Simulation summary

With PBEsol+DMFT, we obtain for titanium trisulfide (TiS3) (space group P21/m) a largest lasting moment of a d shell in the paramagnet of 0.000 μB and a largest instantaneous moment of a d shell of 1.487 μB.
With DFT-LDA, we obtain for Ga2Zn2O5 (space group R3m) (remark: doubtful: it includes the strain energy of another functional's geometry) an energy of formation of -1.88 eV/atom.
With PET-MAD-S 1.6+D3(BJ) (machine-learned potential), we obtain for CuAgNa2Te2 (space group P-6m2) an elastic constant C44 of 10.97 GPa, a Poisson's ratio (Hill average) of 0.289, a longitudinal speed of sound in a polycrystal of 3.290 km/s, a transverse speed of sound in a polycrystal of 1.791 km/s and an elastic Debye temperature of 205.3 K.
With PBEsol+D3, we obtain for AlPS4 (space group I222) (remark: doubtful: it includes the strain energy of another functional's geometry) an energy of formation of -0.64 eV/atom.
With PET-OMAD-S (machine-learned potential), we obtain for AlY3Mg2 (space group P-3m1) a bulk modulus of 47 GPa.
With HSE06 hybrid DFT, we obtain for Y6AlSnC2 (space group Fm-3m) a Poisson's ratio (Hill average) of 0.172, a longitudinal speed of sound in a polycrystal of 6.037 km/s, a transverse speed of sound in a polycrystal of 3.798 km/s and an elastic Debye temperature of 436.6 K.
With HSE06+D3, we obtain for RuHfI4Br2 (space group C2/m) (remark: doubtful: the cell and its end members may not have kept one structure) an energy of mixing from HfRuI6 and HfRuBr6 in the P-31m structure of 0.746 meV/atom.
Calculations on Mg7ZnSn4 (space group P-43m) with HSE06 hybrid DFT (remark: without LO-TO splitting) yield a top optical phonon of 285 cm-1.
Calculations on W2GeSi (space group Fm-3m) with SCAN+rVV10 yield a density of states within about 0.2 eV of the Fermi level of 1.033 states/eV per atom and a mean Fermi velocity of 4.473 10⁵ m/s.
Calculations on ZnFe7N2 (space group I4/mmm) with DFT-LDA yield a calculated band gap of 0.00 eV.
With r2SCAN meta-GGA, we obtain for AlB3P2Sb2 (space group Cmm2) (3 GPa) a lowest optical phonon at the zone centre (negative if imaginary) of 108.7 cm⁻¹.
Calculations on CdCu2SiS2Te2 (space group C2) (uniaxial strain ∥ [001]: -2%) with r2SCAN meta-GGA (remark: without LO-TO splitting) yield a top optical phonon of 467 cm-1.
With SevenNet-l3i5 (machine-learned potential), we obtain for FeMn3Co4 (space group Im-3m) a lowest optical phonon at the zone centre (negative if imaginary) of -109.5 cm⁻¹.
With HSE06 hybrid DFT, we obtain for Ni2Ti (space group Cmcm) (uniaxial strain ∥ [010]: +1%) a lowest optical phonon at the zone centre (negative if imaginary) of 79.36 cm⁻¹.
Calculations on Pt2NiIn (space group P4/mmm) with PET-OMat-S (machine-learned potential) (remark: without LO-TO splitting) yield a top optical phonon of 193 cm-1.
With DFT (PBEsol), we obtain for Er2Ba2O5 (space group C2/m) (remark: doubtful) a hole mass (harmonic mean over directions) of 7.231 m_e.
With DFT (PBEsol), we obtain for eta-Ti3N2 (20 GPa) (remark: without LO-TO splitting) a top optical phonon of 631 cm-1.
Calculations on Ga2B4As3Sb3 (space group P3m1) with PET-OMat-S (machine-learned potential) yield a bulk modulus of 84 GPa.
Calculations on clinocervantite (antimony(III,V) oxide) with r2SCAN meta-GGA yield a mean distance from Sb to its 4 nearest neighbours of 2.045 Å.
With r2SCAN meta-GGA, we obtain for La3Y2Si2O12 (space group C2/m) an energy of formation of -3.37 eV/atom.
Calculations on Ta3ZrSi4Te4 (space group I4mm) with HSE12s yield a density of states within about 0.4 eV of the Fermi level of 0.310 states/eV per atom.
Calculations on Nb3Ag2 (space group I4/mmm) with DFT (PBEsol) yield an energy of formation of 0.08 eV/atom.
With r2SCAN meta-GGA, we obtain for Sn8PtIr3 (space group Pm-3m) a density of 10.99 g/cm³, a mean distance to the nearest neighbour of 2.759 Å, a lattice constant a of 6.383 Å and a mean distance from the Ir site to its 8 nearest neighbours of 2.756 Å.
With DFT (PBEsol), we obtain for AlPN2 (space group P-4m2) a density of 3.355 g/cm³, a mean distance to the nearest neighbour of 1.899 Å, a lattice constant a of 3.360 Å, a lattice constant c of 7.537 Å and a mean distance from the P site to its 4 nearest neighbours of 1.888 Å.